Simulation summary

Task: estimate the r²SCAN result for the (001) surface of Ag6BiF12 (space group P-1) (ending in F over Ag and F).
Answer: γ_surf 0.28 J/m²

Task: estimate the r²SCAN+U result for CaCoTe2O8 (111) (space group Cmmm) (a half layer of CoO2 termination above O).
Answer: γ_surf 1.03 J/m²

Task: estimate the r²SCAN+rVV10 result for Ga3AlSb4 (210) (space group P-43m) (a half layer of Ga termination above 2 Sb).
Answer: γ_surf 0.95 J/m²

Q: What does r²SCAN give for Heusler Ru2MnSi (111) (space group Fm-3m) (a half layer of Si termination above Ru)?
A: The γ_surf is 3.08 J/m².

Q: What does r²SCAN+rVV10 give for TiTe4 (110) (space group P4/mcc) (Te termination above Te and Ti)?
A: The γ_surf is 0.30 J/m².

Q: What does r²SCAN give for CaLaMg (100) (space group P4/nmm) (CaLaMg termination above CaLaMg)?
A: The γ_surf is 0.73 J/m².

Q: What does r²SCAN give for the (001) surface of Rh2WO6 (space group P42/mnm) (ending in Rh over 2 O)?
A: The γ_surf is 1.65 J/m².

Q: What does r²SCAN give for cubic Laves phase ScIr2 (100) (a half layer of Sc termination above 2 Ir)?
A: The γ_surf is 2.24 J/m².

Task: estimate the r²SCAN+rVV10 result for the (001) surface of Cd2SnAs4 (space group Pnma) (ending in 2 As over 2 Cd).
Answer: γ_surf 0.48 J/m²

Task: estimate the r²SCAN result for Zr5Sn3B (0001) (space group P63/mcm) (a half layer of Zr2B termination above Zr3Sn3).
Answer: γ_surf 1.65 J/m²

Q: What does r²SCAN+rVV10 give for 2H-GaSb (11-20) (GaSb termination above GaSb)?
A: The γ_surf is 0.61 J/m².

Q: What does r²SCAN give for MgMo3S4 (001) (space group P-1) (MgS termination above S)?
A: The γ_surf is 0.50 J/m².

Task: estimate the r²SCAN result for Ni3Pd2 (10-11) (space group R-3m) (a half layer of Ni termination above Pd, Ni and Ni).
Answer: γ_surf 1.78 J/m²

Q: What does r²SCAN give for V3CrMn4 (110) (space group P4/mmm) (V3CrMn4 termination above V3CrMn4)?
A: The γ_surf is 2.13 J/m².

Q: What does r²SCAN+rVV10 give for the (011) surface of La3InTe2 (space group Immm) (ending in half a plane of La over Te, La and In)?
A: The γ_surf is 1.01 J/m².

Task: estimate the r²SCAN result for the (001) surface of BaRh2Ge2 (space group I4/mmm) (ending in half a plane of Ba over Ge).
Answer: γ_surf 0.78 J/m²

Task: estimate the r²SCAN result for Ag6SbF12 (10-11) (space group R-3) (F termination above AgF).
Answer: γ_surf 0.31 J/m²

Q: What does r²SCAN give for RbVO3 (010) (space group Pbcm) (O termination above Rb)?
A: The γ_surf is 0.26 J/m².

Q: What does r²SCAN give for Co2CrGa Heusler alloy (111) (a half layer of Ga termination above Co)?
A: The γ_surf is 2.73 J/m².

Q: What does r²SCAN give for the (001) surface of SiO2 (space group P21/c) (ending in O over SiO)?
A: The γ_surf is 1.72 J/m².
Experiment gives SiO2 (amorphous) a mean surface energy of 0.259 J/m² (296 K, surface enthalpy, dried precipitated silica gel, heat of solution calorimetry).

Q: What does r²SCAN give for 6H-perovskite Ba3LaRu2O9 (0001) (a half layer of La termination above 3 O)?
A: The γ_surf is 1.11 J/m².

Q: What does r²SCAN give for the (102) surface of BaMg4Ge3 (space group P4/mmm) (ending in Mg over Ge)?
A: The γ_surf is 0.69 J/m².

Task: estimate the r²SCAN result for the (11-20) surface of Ca2CuZn2P3 (space group P63/mmc) (ending in Ca2CuZn2P3 over Ca2CuZn2P3).
Answer: γ_surf 1.00 J/m²

Task: estimate the r²SCAN result for cotunnite-type CaH2 (100) (H termination above H and Ca).
Answer: γ_surf 0.62 J/m²